{"compound": "orthorhombic PtSi", "method": "PBEsol", "bulk modulus [GPa]": 196}
{"compound": "Ir-Ni-Co-Al compound Ir2NiCoAl4", "space_group": "Cmmm", "method": "SevenNet-0 (machine-learned potential)", "remark": "without LO-TO splitting", "highest zone-center phonon frequency [cm-1]": 376}
{"compound": "scandium aluminum phosphide Sc5Al2P7", "space_group": "C2/m", "system": "ε_biax = +2% in the (010) plane, all other strains zero", "method": "PET-OMAD-S (machine-learned potential)", "energy relative to the unstrained cell [meV/atom]": 10.73, "mean in-plane stress, positive in tension [GPa]": 4.603}
{"compound": "Sr2RuNbO6", "space_group": "C2/m", "system": "+2% uniaxial strain along [010], other dimensions held", "method": "SevenNet-0 (machine-learned potential)", "energy relative to the unstrained cell [meV/atom]": 3.326, "uniaxial stress, positive in tension [GPa]": 4.073}